When silicon-doped tetragonal-phase Hf0.5Zr0.5O2 (P42/nmc), doping level 6.25% of cation sites (in-plane lattice fixed to the polar phase's (001) plane at 0% biaxial strain, most stable orientation of this phase, one Hf15Zr15Si2O64 special quasirandom structure) is calculated with r2SCAN+rVV10 (remark: this method missed its lab check; the tetragonal cell is distorted, and is tetragonal only on average; linear only in small fields), the mean static k value at fixed strain is 30.6, the zero-frequency out-of-plane permittivity, strain-clamped, with in-plane fourfold axis is 34.8, the lowest eigenvalue of the clamped static dielectric tensor is 19.0, the intermediate principal clamped static permittivity ε^S is 31.1 and the ε_max^S (static, largest principal value) is 41.8.
We ran r²SCAN on zinc blende AlN with Sc on 45.8% of the cation sites (stress-free, one quasi-random Al26Sc22N48 cell) and found that its unit-cell edge length a is 4.600 Å.
We ran HSE06 on r2SCAN geometries on an O atom (neighbours Ga at 1.83 Å (which has 4 O), Zn at 2.03 Å (4 O), Zn at 2.03 Å (4 O), Zn at 2.22 Å (3 O); 2.85 Å from the defect) at interstitial H (charge -1; as H on metal; nearest metals Zn at 1.6 Å, Zn at 2.6 Å, Ga at 2.7 Å, Zn at 3.1 Å and In at 3.1 Å) in low-density amorphous InGaZnO4 (5.24 g/cm³) (remark: such values missed their lab check; a learned potential made the glass; usually not the lowest form at this charge) and found that its ¹⁷O quadrupolar coupling constant C_Q is 3.45 MHz and its electric field gradient asymmetry parameter is 0.69.
When an O atom (bonded to 2 Ga and 1 Zn at 1.85 to 1.91 Å) in a-InGaZnO (In:Ga:Zn = 2:1:3) (defect-free, melt-quenched sample 1) is calculated with LAK on r2SCAN geometries (remark: such values missed their lab check; a learned potential made the glass), the ¹⁷O quadrupolar coupling constant C_Q is 4.66 MHz.
When gaseous Sn(NH2)2 is calculated with PBE0-D3(BJ), the central-atom-to-ligand Sn-N distance is 2.021 Å, the intrinsic atomic orbital partial charge on the central tin is 0.75 e and the Q_Bader of the central Sn is 1.15 e.
We ran rev-vdW-DF2 on r2SCAN+rVV10 geometries on one Ar atom in glassy SiO_x at x = 1.75 (Si40O70 structural model) (bottleneck of one cell, ring = 8 Si + 7 O, d(bottleneck center–nearest atom) = 2.54 Å in the unperturbed host, guest–host d_min = 2.77 Å for Ar···O) (remark: not checked against measurements; the glass is a bond-switching model) and found that its permeation barrier (highest point on the lowest-barrier path through the glass, relative to the free gas) is 0.59 eV and its diffusion energy barrier ΔE_diff (top of the easiest pathway through the glass, with the lowest-energy site as zero) is 0.86 eV.
We ran RPBE on r2SCAN geometries on In at an W site in a-W2N (averaged over sites) (remark: not checked against measurements; a learned potential made the glass) and found that its E_f of the substitutional defect relative to bulk In and bulk W is 1.24 eV.
When the unimolecular gas-phase decomposition of Nb(OH) to Nb + OH is calculated with CCSD(T)//ωB97X-D3(BJ) (remark: not checked against measurements), the bond dissociation energy at 0 K is 4.78 eV.
We ran HSE06 on self-trapped holes (a peroxide at charge +2) in amorphous In-Ga-Zn oxide (In:Ga:Zn = 3:1:1) (on atoms within a few Å of an O site at the top of the valence band, originally bonded to Zn at 1.88 Å, Zn at 1.97 Å, In at 2.09 Å) (remark: a learned potential made the glass; not checked against measurements, and a related check on crystals missed; a single hole may be bound too weakly; one site in one model) and found that its defect correlation energy U_eff is -0.55 eV.
When the reaction InCl3(THF)* + THF(g) → InCl3(THF)2* at a top In atom (originally bonded to 5 O) on bare bixbyite-type In2O3(111) (1.78 nm² surface cell) is calculated with ωB97M-V//r2SCAN+rVV10 (remark: not checked against measurements; a state may be metastable), the reaction energy of ligand uptake is -0.65 eV.
When the etch step (*O)SiF3 + CH3F(g) → *OCH3 + SiF4(g) (CH3F breaking the last Si-O back bond; once the site has reacted with 2 HF) on amorphous SiO2 with 4.1 OH per nm² (at the Si that starts bonded to F at 1.56, F at 1.57, F at 1.57 and O at 1.60 Å, whose 1.60 Å bond breaks, 1.45 nm² cell) is calculated with HSE06-D3(BJ)//r2SCAN+rVV10 with a ωB97M-V cluster correction (remark: not checked against measurements; a better way to the gas may need less; one patch of a glass that a learned potential made; one site of one small amorphous model; the surface is metastable, as it has a lower form), the desorption energy of the gas-phase product is 0.33 eV.
When the (120) twin boundary in monoclinic HfO2 is calculated with r²SCAN (remark: from thin grains and few k-points, so it can be tenths of an eV off; a lower structure may exist), the E_HO − E_VBM(bulk) is -0.07 eV and the lowest unoccupied level relative to the bulk conduction band minimum is -0.11 eV.
When the reaction of HF2⁻ with GeH(GeH3)2-H (a germanium cluster model) in water that breaks the Ge–H bond (1 further explicit water, etchant at 1 mol/L, direct path with no adduct) is calculated with ωB97M-V/SMD//B3LYP-D4 (remark: this method missed its lab check; with so few waters the separated reactants lie too high, so the etchant seems too reactive), the electronic energy ΔE of the prereaction complex referenced to the free reactants is -15.7 kJ/mol, the electronic energy of the transition state relative to the separated reactants (Ge-F forms, Ge-H breaks and H transfer) is 88.8 kJ/mol and the E_elec(PC) rel. to isolated reactants is -10.3 kJ/mol.
When Ru in an interstitial position in c-elemental silicon (chemical potentials referenced to the elemental phases) is calculated with HSE06 (remark: a lower state may be missing; a hybrid suits this metal reservoir poorly; not checked against measurements), the defect formation energy E^f for a mid-gap Fermi level is 1.33 eV, the thermodynamically stable charge state at E_F = E_VBM + E_g/2 is 0.00 e, the defect formation energy at the valence band maximum (q = +1) is 1.20 eV, the defect formation energy at the valence band maximum (q = 0) is 1.33 eV and the defect formation energy at the valence band maximum (q = -1) is 2.41 eV.
When an In atom (neighbours O at 2.11, 2.14, 2.15, 2.18 and 2.20 Å; nearest metal In at 3.13 Å; 2.02 Å from the defect) at an O vacancy (charge +1; the missing O was bonded to 3 In; nearest metals In at 2.0 Å, In at 2.0 Å, In at 2.2 Å, Ga at 3.5 Å and Zn at 3.7 Å) in a-InGaZnO (In:Ga:Zn = 3:1:2) is calculated with LAK on r2SCAN geometries (remark: a learned potential made the glass; this form is never the stable one in HSE06), the N_s↑ − N_s↓ in the atom's PAW sphere is 0.026 electrons, the n_p↑ − n_p↓ within the atomic PAW sphere is 0.027 electrons and the n_d↑ − n_d↓ in the atom's PAW sphere is 0.010 electrons.
When an O atom (bonded to C, and to Ru of the surface) of intact adsorbed CF3COOH on Ru(0001)-p(2×2)-O (θ = 1/4, hcp sites) (adsorbed at an areal density of 0.99/nm²) is calculated with r2SCAN ΔSCF on r2SCAN+rVV10 geometries (remark: not checked against measurements), the ΔE_B(O 1s) relative to C-bonded O in CF3COOH gas with the surface's pre-adsorption work function added is -1.91 eV, the initial-state contribution to the oxygen 1s chemical shift from oxygen bonded to carbon in CF3COOH vapour, corrected by adding the adsorbate-free substrate's work function is 1.25 eV and the O 1s BE shift due to final-state effects, referenced to O bound to C in CF3COOH vapor (WF of the adsorbate-free surface added to the BE) is -3.16 eV.
When the aqueous-phase deprotonation step [TaF2(OH)3(H2O)] → [TaF2(OH)4]⁻ + H⁺ is calculated with ωB97M-V/SMD//B3LYP-D4 with 12 explicit outer waters plus a DLPNO-CCSD(T) correction found without them (remark: the same calculation in ωB97M-V/SMD missed its lab check; the method's mean absolute error on like measurements is 1.9 log units), the pK_a at 25 °C is 6.1.
When gaseous ZrEtCl3 (name: trichloro(ethyl)zirconium) is calculated with ωB97M-V without VV10//ωB97X-D3(BJ), the permanent dipole moment is 1.71 D.
When the etch step (*N)2SiF2 + HF(g) → (*N)SiF3 + *NH (HF breaking the Si-N back bond; once the site has reacted with 1 HF; the site also has a dative bond to *NH2) on β-Si3N4(0001) with 6.0 F and 6.0 NH per nm² (1.50 nm² cell) is calculated with HSE06-D3(BJ)//r2SCAN+rVV10 with a ωB97M-V cluster correction (remark: not checked against measurements; a lower adsorbed state, with the proton already passed, may exist), the pre-reaction adsorption energy (negative = favorable) is -0.34 eV.
We ran r2SCAN + a Boltzmann size-effect model on A15 Mo3Sn ((111) surface orientation, in-plane transport direction orthogonal to [10-1], no grain boundaries, purely diffuse surface scattering) (remark: not checked against measurements; its bulk resistivity comes from a calculation that missed its lab check) and found that its 295 K resistivity of a square nanowire, 5 nm × 5 nm cross-section is 36.0 μΩ-cm, its 295 K resistivity of a square nanowire, 10 nm × 10 nm cross-section is 26.4 μΩ-cm and its 295 K resistivity of a square nanowire, 20 nm × 20 nm cross-section is 21.8 μΩ-cm.
We ran ωB97M-V//ωB97X-D3(BJ) on gaseous IrF6 (name: iridium hexafluoride) and found that its F 2p character of the vertically ionized orbital is 54 %, its Ir 5d character of the vertically ionized orbital is 44 % and its r_rms (ionized orbital, vertical ionization) is 1.5 Å.
We ran r2SCAN molecular dynamics on a recoiling C atom in SiC (space group P63mc) (4H polytype, on one of the polytype's inequivalent sites, bonded to 4 Si, 192-atom cell at 0 K, kicked about 3° off the line of one of its bonds, towards that neighbour, 3° from pointing at a bonded neighbour, 68° from the c axis, on a line that passes 0.1 Å from the Si atom 1.9 Å ahead) and found that its max. PKA displacement (E_PKA = 35.7 eV) is 1.75 Å, its max. PKA displacement (E_PKA = 39.1 eV) is 1.83 Å and its max. PKA displacement (E_PKA = 42.8 eV) is 1.93 Å.
When F_O in amorphous In-Ga-Zn-O (In:Ga:Zn = 1:3:2) (relative to half a molecule each of F2 and O2, electron chemical potential at the CBM, O site with original nearest neighbours Ga at 1.86, 1.89 Å and In at 2.19 Å) is calculated with HSE06 (remark: a learned potential made the glass; not checked against measurements; one site in one model; includes a lasting rearrangement of the glass), the defect formation energy, q = -1 is 0.27 eV.
When the reaction O-[C3H9Si]* + HfCl4 → O-HfCl3* + [C3H9Si]Cl at a full inhibitor layer of (dimethylamino)trimethylsilane (bound by SiMe3(NMe2) + H* → SiC3H9* + C2H7N; 2.5 per nm²), less one molecule per cell, on amorphous Si2N2O with 1.7 NH2, 3.4 OH and 3.4 NH per nm² (1.18 nm² cell, gas at 10 Pa) is calculated with transition-state theory on optB88-vdW//r2SCAN+rVV10 (remark: not checked against measurements; its edge-sharing tetrahedra may be unusually reactive; one patch of a glass that a learned potential made; the slab has a lower form; with estimated vibrations), the common logarithm of the forward reaction rate coefficient (per second, from the adsorbed state) at 250 °C is -3.0.
When a freestanding ZrO2 membrane with (001) faces and 8 cation layers, derived from the polar oIII polymorph (Pca2_1) (c as the polar axis, each termination takes up 2 H2O per cell of area 27 Å², terminations named for their as-cleaved polarity) is calculated with HSE06 on r2SCAN+rVV10 geometries (remark: not checked against measurements; the film left that phase as it relaxed, and what it became depends on the search; sensitive to the arrangement of H), the ΔE_vac (P+ surface minus P− surface) is -0.68 eV.
We ran HSE06-D3(BJ)//r2SCAN+rVV10 on (cyclopentadienyl)trimethoxohafnium adsorbed on non-crystalline TiO2 with 4.1 surface OH groups per square nanometer (1.46 nm² supercell) (remark: not checked against measurements; one patch of a glass that a learned potential made) and found that its adsorption energy of the intact molecule, negative when bound is -2.25 eV.
We ran ωB97M-V/SMD//B3LYP-D4 on the aqueous reaction Si(NHSiH3)2F-NHSiH3 + OH⁻ (Si–N scission, SiN_x cluster model) (with 3 extra explicit water molecules and 1 M etchant, via an associative route) (remark: this method missed its lab check) and found that its free energy of the pre-reaction complex with respect to the isolated reactants at 25 °C is 30.9 kJ/mol, its first transition-state free energy with respect to infinitely separated reactants (silicon–oxygen bond formation and hydrogen transfer, 25 °C) is 50.1 kJ/mol, its Gibbs free energy of the first intermediate (adduct) relative to the separated reactants at 25 °C is -17.7 kJ/mol, its ΔG of the second intermediate vs. separated reactants (adduct, 25 °C) is 19.9 kJ/mol, its Gibbs energy ΔG at 25 °C of transition state 3 (silicon–nitrogen bond cleavage accompanied by hydrogen transfer) referenced to infinitely separated reactants is 21.5 kJ/mol and its product-complex free energy at 25 °C, referenced to the free reactants is -34.7 kJ/mol.
We ran r2SCAN+rVV10 on the reaction Al* + 3 F* + 3 CH4(g) → Al vacancy + Al(CH3)3(g) + 3 HF(g) at a top Al atom (originally bonded to 3 F and 3 O) on fluorinated α-Al2O3 (0001) surface with an F coverage of 10.2 nm⁻² (after surface restructuring, in a cell of 1.37 nm²) (remark: this method missed its lab check on which materials etch; the starting site has a lower form; the surface has many rebuilt forms, and lower ones may exist) and found that its ΔE_overall per atom removed is 10.70 eV.
We ran HSE06 on r2SCAN+rVV10 geometries on a 5-layer stack of WSe2 in AbA BcB CaC BcB CaC stacking (stacking written from the bottom layer up, anion sites capitalized) (remark: not checked against measurements) and found that its CB edge position (0.56 of the way from the zone centre to K) vs. top vacuum level is -3.624 eV, its CBM weight on layer 1 from the bottom is 15 %, its CBM weight on layer 2 from the bottom is 29 %, its CBM weight on layer 3 from the bottom is 27 %, its CBM weight on layer 4 from the bottom is 23 % and its CBM weight on layer 5 from the bottom is 7 %.
When pentatitanium trisilicide (space group P6_3/mcm, #193) is calculated with PBEsol on r2SCAN geometries, the heat of formation is -0.8 eV atom⁻¹. Measurements on it find a formation enthalpy of -0.748 eV/atom (298 K).
When Cl atom transfer from adsorbed CH3Cl to the Si-terminated TaSi2(10-12) surface, leaving CH3* is calculated with harmonic transition-state theory on RPBE//rev-vdW-DF2 (remark: a structure isn't fully relaxed), the log10 of the backward rate constant in site⁻¹ s⁻¹ at 300 °C and unit coverages is -6.4 and the log10 of the fraction of gas-phase collisions with the surface that lead to reaction at 300 °C is -10.8.
When the aqueous cleavage of the Ge-Si bond of GeF3-SiH3 (a cluster model of SiGe) by HF (3 further explicit waters, etchant at 1 mol/L, associative path) is calculated with ωB97M-V/C-PCM//B3LYP-D4 (remark: this method missed its lab check; the change with temperature is unreliable; ωB97M-V's barriers for Ge and SiGe are far above those from measured etch rates), the log10 of the Eyring rate constant per bond (s⁻¹) at 80 °C and 1 M etchant is -16.6.